DFT results

Formula	Space group	Case	Theory	Remark	Result
Al1 Ti2	Cmcm, #63	-	r2SCAN	-	density of states within about 0.2 eV of the Fermi level 0.891 states/eV per atom; Drude plasma energy (mean over directions) 2.859 eV; resistivity times mean free path, ρλ (mean over directions) 15.30 10⁻¹⁶ Ω m²
Al1 Co3 Hf2	R-3m, #166	-	PBEsol	-	density of states within about 0.2 eV of the Fermi level 0.790 states/eV per atom; shear modulus (Hill average) 91.02 GPa; Young's modulus (Hill average) 235.2 GPa; elastic constant C11 343.6 GPa; elastic constant C12 92.62 GPa; elastic constant C13 126.4 GPa
Al1 Co3 Mn2	Cmmm, #65	-	r2SCAN	-	density of states within about 0.2 eV of the Fermi level 0.427 states/eV per atom; spin polarisation near the Fermi level 57.68 %; largest spin moment on one atom 3.007 μB
Al2 Fe3 Sn1	P-3m1, #164	-	PBEsol	-	density of states within about 0.2 eV of the Fermi level 1.012 states/eV per atom; spin polarisation near the Fermi level -53.62 %; largest spin moment on one atom 0.450 μB
Pd1 Sb2	Pnnm, #58	-	r2SCAN	-	density of states within about 0.2 eV of the Fermi level 0.399 states/eV per atom; Drude plasma energy (mean over directions) 4.362 eV; resistivity times mean free path, ρλ (mean over directions) 17.99 10⁻¹⁶ Ω m²
In2B3P2Sb3	Imm2	-	LDA	doubtful	density of states within about 0.2 eV of the Fermi level 0.203 states/eV per atom
Sb1 Se1 Zn1	Pmn21, #31	-	rev-vdW-DF2	-	density of states within about 0.2 eV of the Fermi level 0.327 states/eV per atom
Se1 Zr2	P63/mmc, #194	+0.5% equibiaxial strain in (11-20)	TM	-	density of states within about 0.2 eV of the Fermi level 0.538 states/eV per atom; energy relative to the unstrained cell 0.736 meV/atom; mean in-plane stress, positive in tension 1.067 GPa